{"formula": "tetragonal Ta₅Ge₃", "sg": "#140", "case": "(112) surface", "xc": "r²SCAN", "E_surf [J/m^2]": 2.11}
{"formula": "trigonal Hf₂AcN₃", "sg": "#164", "case": "(01-13) surface", "xc": "r²SCAN", "E_surf [J/m^2]": 1.18}
{"formula": "Cd2SbAs2I", "sg": "C2/c", "case": "(22-1) surface", "xc": "r2SCAN+rVV10", "E_surf [J/m^2]": 0.52}
{"formula": "tetragonal Fe₄PrB₄", "sg": "#86", "case": "(120) surface", "xc": "r²SCAN", "E_surf [J/m^2]": 2.15}
{"formula": "orthorhombic TlCaSr", "sg": "#62", "case": "(201) surface", "xc": "PBEsol", "E_surf [J/m^2]": 0.60}
{"formula": "rhombohedral Au₆Ca₂Si₃", "sg": "#167", "case": "(11-26) surface", "xc": "r²SCAN", "E_surf [J/m^2]": 0.82}
{"formula": "BaAg3Al5", "sg": "Cmcm", "case": "(130) surface", "xc": "r²SCAN", "E_surf [J/m^2]": 0.94}
{"formula": "orthorhombic ZnBaCl₄", "sg": "#60", "case": "(101) surface", "xc": "r2SCAN+rVV10", "E_surf [J/m^2]": 0.31}
{"formula": "orthorhombic Al₂Cu₂NbTa", "sg": "#38", "case": "(013) surface", "xc": "r²SCAN", "E_surf [J/m^2]": 2.31}
{"formula": "triclinic Ga₂Zn₃CdCu₂S₈", "sg": "#1", "case": "(01-1) surface", "xc": "r²SCAN", "E_surf [J/m^2]": 0.41}
{"formula": "tetragonal Mo₂WO₆", "sg": "#136", "case": "(100) surface", "xc": "r²SCAN", "E_surf [J/m^2]": 1.22}
{"formula": "orthorhombic Mn₄Zr₃Ge₄", "sg": "#71", "case": "(012) surface", "xc": "r²SCAN", "E_surf [J/m^2]": 1.73}